Simulation summary

| compound | space group | method | rms vibrational amplitude of copper in the c direction at 298 K [Å] | u_rms of Cu perpendicular to c at 298 K [Å] | rms vibrational amplitude of magnesium in the c direction at 298 K [Å] | u_rms of Mg perpendicular to c at 298 K [Å] | rms vibrational amplitude of germanium in the c direction at 298 K [Å] | u_rms of Ge perpendicular to c at 298 K [Å] |
|---|---|---|---|---|---|---|---|---|
| MgCu2GeTe4 | I-42m | r²SCAN+rVV10 | 0.141 | 0.135 | 0.141 | 0.130 | 0.101 | 0.109 |